DFT results

| Crystal | Case | Functional | Remark | Result |
|---|---|---|---|---|
| antipolar Pbca phase of Hf₀.₅Zr₀.₅O₂ with 6.25% Ge substitution on the cation sublattice | ε_xx = ε_yy = +3% referred to the polar phase's (111) plane, this phase's own lowest-energy orientation, one SQS realization, Hf₁₅Zr₁₅Ge₂O₆₄ | r2SCAN+rVV10 | - | cell volume per cation 34.19 Å^3; mean in-plane stress (tensile positive) 10.2 GPa |
| polar orthorhombic (Pca21) Hf0.25Zr0.75O2 with Ca on 3.12% of the cation sites and compensating vacancies on 1.56% of the O sites | stress-free, one quasi-random Zr24Hf7CaO63 cell | r2SCAN+rVV10 | - | cell volume per cation 33.88 Å^3; average anion off-centring along the polar direction, relative to the fluorite sites 0.276 angstrom |
| Mg-doped polar orthorhombic Hf₀.₅Zr₀.₅O₂ (Pca2₁) with Mg on 3.12% of cation sites and charge-compensating vacancies on 1.56% of O sites | ε = -2% (biaxial), (111) film, Zr₁₆Hf₁₅MgO₆₃ SQS supercell, uniform P reversal, oxygen moving across the cation planes via a Pbcm structure | r2SCAN+rVV10 | - | V‡ per cation site 32.28 Å^3; theoretical bandgap (at the transition state) 4.0 eV |
| La:AlN (layered hexagonal, held planar, 8.33 cat.% La, full dopant columns along [0001]) | fully relaxed Al₄₄La₄N₄₈ supercell | r2SCAN+rVV10 | - | cell volume per cation 21.04 Å^3; c/a lattice parameter ratio 1.212 |
| polar orthorhombic (Pca21) ZrO2 with Ce on 12.5% of the cation sites, with the dopants filling adjacent cation planes in turn, normal to the polar phase's b axis | stress-free, Zr28Ce4O64 cell, uniform polarization reversal with oxygen crossing the cation planes, through Pbcm | r2SCAN+rVV10 | - | V‡ per cation site 33.96 Å^3; theoretical bandgap (at the transition state) 2.3 eV |
| Mg/Ta co-substituted wurtzite AlN with cation-site fractions of 16.7% Mg and 8.33% Ta | (0001)-oriented film at +1% epitaxial strain, biaxial, one Al₃₆Mg₈Ta₄N₄₈ special quasirandom structure, uniform switching through the hexagonal layered (h-BN-type) phase | r2SCAN+rVV10 | - | V‡ per cation site 19.56 Å^3; lattice parameter ratio c/a of the transition-state structure 1.364; theoretical bandgap (at the transition state) 0.8 eV |
| Ti-doped orthorhombic Pbcn HfO₂ with 6.25% of cation sites doped | ε_xx = ε_yy = +1% referred to the polar phase's (111) plane, this phase's own lowest-energy orientation, one SQS realization, Hf₃₀Ti₂O₆₄ | r2SCAN+rVV10 | - | cell volume per cation 34.94 Å^3; mean in-plane stress (tensile positive) -0.3 GPa |
| Be/Hf co-substituted wurtzite AlN with cation-site fractions of 12.5% Be and 12.5% Hf | fully relaxed Al₃₆Be₆Hf₆N₄₈ supercell, one special quasi-random structure | r2SCAN+rVV10 | - | cell volume per cation 21.13 Å^3; c/a lattice parameter ratio 1.557; internal parameter u averaged over the cell 0.3893 |
| wurtzite Al₀.₇₅Sc₀.₂₅N in which Mg replaces 4.17% of the cations and O replaces 4.17% of the anions | zero stress, one Al₃₄Sc₁₂Mg₂N₄₆O₂ SQS supercell, best unconstrained minimum-energy path found for switching 48 f.u. | r2SCAN+rVV10 | - | V‡ per cation site 22.76 Å^3; lattice parameter ratio c/a of the transition-state structure 1.528; theoretical bandgap (at the transition state) 3.0 eV |
| HfO₂, polar orthorhombic phase (Pca21) | (111)-oriented film at +1% biaxial strain, lowest unconstrained polarization-switching path found for 32 formula units | r2SCAN+rVV10 | - | V‡ per cation site 33.27 Å^3; theoretical bandgap (at the transition state) 5.0 eV |
| Sr-doped polar orthorhombic ZrO₂ (Pca2₁) with Sr on 6.25% of cation sites and charge-compensating vacancies on 3.12% of O sites | (001) film, in-plane biaxial strain -2%, a single quasi-random Zr₃₀Sr₂O₆₂ configuration | r2SCAN+rVV10 | - | cell volume per cation 33.51 Å^3; average anion off-centring along the polar direction, relative to the fluorite sites 0.296 angstrom; mean in-plane stress (tensile positive) -8.5 GPa |
| polar orthorhombic (Pca21) HfO2 with uncompensated vacancies on 6.25% of the O sites | stress-free, Hf32O60 cell, lowest unconstrained path found for polarization reversal in 32 formula units | r2SCAN+rVV10 | - | V‡ per cation site 32.39 Å^3; theoretical bandgap (at the transition state) 1.3 eV |
| Ga:Hf₀.₅Zr₀.₅O₂ in the antipolar Pbca phase, 6.25 cation% Ga, with compensating V_O on 1.56% of O sites | fully relaxed Hf₁₅Zr₁₅Ga₂O₆₃ supercell, one special quasi-random structure | r2SCAN+rVV10 | - | cell volume per cation 33.07 Å^3 |
| Sm:HfO₂ in the antipolar Pbca phase, 6.25 cation% Sm, with compensating V_O on 1.56% of O sites | fully relaxed Hf₃₀Sm₂O₆₃ supercell, one special quasi-random structure | r2SCAN+rVV10 | - | cell volume per cation 33.48 Å^3 |
| Pb-doped polar orthorhombic HfO₂ (Pca2₁) with Pb on 9.38% of cation sites and charge-compensating vacancies on 4.69% of O sites | zero stress, one Hf₂₉Pb₃O₆₁ SQS supercell, best unconstrained minimum-energy path found for switching 32 f.u. | r2SCAN+rVV10 | - | V‡ per cation site 33.46 Å^3; theoretical bandgap (at the transition state) 3.2 eV |
| magnesium-doped o-Hf₀.₅Zr₀.₅O₂ (Pbcn), dopant content 3.12% of cation sites, compensating oxygen-vacancy content 1.56% of oxygen sites | fully relaxed Zr₁₆Hf₁₅MgO₆₃ supercell, one special quasi-random structure | r2SCAN+rVV10 | - | cell volume per cation 36.35 Å^3 |
| polar orthorhombic (Pca21) ZrO2 with Mg on 3.12% of the cation sites and compensating vacancies on 1.56% of the O sites | (001) film at -1% biaxial strain, one quasi-random Zr31MgO63 cell, uniform polarization reversal through the tetragonal structure | r2SCAN+rVV10 | - | V‡ per cation site 33.41 Å^3; theoretical bandgap (at the transition state) 4.3 eV |
| B-doped polar orthorhombic ZrO₂ (Pca2₁) with B on 6.25% of cation sites and charge-compensating vacancies on 1.56% of O sites | zero stress, one Zr₃₀B₂O₆₃ SQS supercell, best unconstrained minimum-energy path found for switching 32 f.u. | r2SCAN+rVV10 | the saddle is unconfirmed | V‡ per cation site 33.81 Å^3; theoretical bandgap (at the transition state) 4.4 eV |
| Gd-doped polar orthorhombic Hf₀.₅Zr₀.₅O₂ (Pca2₁) with Gd on 6.25% of cation sites and charge-compensating vacancies on 1.56% of O sites | ε = +3% (biaxial), (001) film, Hf₁₅Zr₁₅Gd₂O₆₃ SQS supercell, uniform P reversal, oxygen moving across the cation planes via a Pbcm structure | r2SCAN+rVV10 | 4f levels left out | V‡ per cation site 34.16 Å^3; theoretical bandgap (at the transition state) 3.4 eV |
| charge-compensated Mg-doped tetragonal Hf₀.₅Zr₀.₅O₂ (P42/nmc) with Mg on 6.25% of cation sites and vacancies on 3.12% of O sites | ε_xx = ε_yy = +2% referred to the polar phase's (111) plane, this phase's own lowest-energy orientation, one SQS realization, Hf₁₅Zr₁₅Mg₂O₆₂ | r2SCAN+rVV10 | the tetragonal cell is distorted, and is tetragonal only on average | cell volume per cation 33.59 Å^3; mean in-plane stress (tensile positive) 3.9 GPa |
| Si-doped tetragonal ZrO₂ (P42/nmc) with 6.25% of the cation sites substituted | ε_xx = ε_yy = -1% referred to the polar phase's (001) plane, this phase's own lowest-energy orientation, one SQS realization, Zr₃₀Si₂O₆₄ | r2SCAN+rVV10 | the tetragonal cell is distorted, and is tetragonal only on average | cell volume per cation 33.33 Å^3; mean in-plane stress (tensile positive) -2.6 GPa |
| charge-compensated Ca-doped tetragonal ZrO₂ (P42/nmc) with Ca on 3.12% of cation sites and vacancies on 1.56% of O sites | ε_xx = ε_yy = +2% referred to the polar phase's (111) plane, this phase's own lowest-energy orientation, one SQS realization, Zr₃₁CaO₆₃ | r2SCAN+rVV10 | the tetragonal cell is distorted, and is tetragonal only on average | cell volume per cation 34.38 Å^3; mean in-plane stress (tensile positive) 3.8 GPa |
| charge-compensated Al-doped tetragonal Hf₀.₅Zr₀.₅O₂ (P42/nmc) with Al on 12.5% of cation sites and vacancies on 3.12% of O sites | fully relaxed Hf₁₄Zr₁₄Al₄O₆₂ supercell, one special quasi-random structure | r2SCAN+rVV10 | the tetragonal cell is distorted, and is tetragonal only on average | cell volume per cation 32.68 Å^3 |
| non-polar orthorhombic (Pbcn) HfO2 with Y on 6.25% of the cation sites and compensating vacancies on 1.56% of the O sites | stress-free, one quasi-random Hf30Y2O63 cell | r2SCAN+rVV10 | - | cell volume per cation 36.42 Å^3 |